Computed values

* Zn3S2Se [P3m1], (11-20) surface, 5.8 Å film: GGA-PBEsol electron affinity χ 3.72 eV
* (001)-oriented rock-salt hafnium mononitride surface, 4.5 Å thick film: AM05 electronic density of states near the Fermi level (within about 0.2 eV) 0.466 states/eV per atom
* Pt₂SSe₂Te [Pm, #6], arsenic-for-tellurium substitution, with 25% arsenic: PBE+D3(BJ) lattice parameter a 4.879 angstrom, lattice parameter b 3.774 angstrom, c 6.539 angstrom, mean distance between the dopant and its 3 nearest neighbours 2.537 angstrom, per-atom volume change ΔV/V0 -1.994 %
* pyrargyrite silver orthothioantimonite, silicon-for-antimony substitution, sublattice concentration 1/4: MACE-MPA-0 (machine-learned potential) substitutional energy 0.11 eV
* trichromium silicide [Pm3̄n, #223], neutral silicon on the chromium site, Si-rich case, periodic cell with 32 atoms: MACE-MPA-0 (machine-learned potential) defect formation energy 0.19 eV
* Si₈CGe₇ [Amm2, #38]: MACE-MPA-0 (machine-learned potential) modulus of rigidity (Hill average) 37.72 GPa, Young's modulus (Voigt–Reuss–Hill average) 96.22 GPa, VRH Poisson's ratio 0.276, theoretical Vickers hardness (Hv, empirical model) 5.695 GPa
* tungsten molybdenum silicide W₂MoSi₆ [Fmmm, #69]: r²SCAN lattice parameter a 4.541 angstrom, lattice parameter b 7.809 angstrom, c 13.62 angstrom
* HfZr3Nb2N6 [P-6m2], neutral Zr-on-Hf antisite, 48-atom cell: r²SCAN mean outward NN displacement Δr around the defect 0.019 angstrom, maximum atomic displacement in the host lattice 0.019 angstrom
* niobium molybdenum sulfide NbMoS₄ [P6̄m2, #187]: PBE+D3(BJ) electronic density of states near the Fermi level (within about 0.4 eV) 0.362 states/eV per atom
* Sc₂CuGeN₄ [P6̄m2, #187]: GGA-PBEsol electronic density of states near the Fermi level (within about 0.2 eV) 0.435 states/eV per atom
* Ag [Fm-3m], (111) surface, 21.5 Å film: SCC-DFTB (tight binding) electronic density of states near the Fermi level (within about 0.2 eV) 0.333 states/eV per atom
* Zn₂GeSiN₄ [Pc, #7], neutral silicon on the germanium site, supercell of 32 atoms: HSE06@PBE theoretical widest DOS gap near the Fermi level EF 4.283 eV, theoretical energy separation between the highest filled and lowest empty states 4.283 eV